Simulation summary

| compound | case | theory | remark | E_B(Cu 2p3/2) (E_F = 0, calibrated to one experimental line) [eV] | XPS chemical shift of Cu 2p3/2 from the substrate component [eV] |
|---|---|---|---|---|---|
| pristine copper (111) substrate | surface Cu atom (bonded to 9 Cu, and to C of the adsorbate; 0.1 Å above the adsorbate-free surface's top heavy atom; one of 2 alike) beside reacted MgCp2 (split into C5H5Mg (on Cu) and C5H5 (on Cu)), coverage 1.14 per nm² | PBEsol ΔSCF on r2SCAN+rVV10 geometries | its lab check passed, but had no case like this; other products may be lower | 932.75 | -0.06 |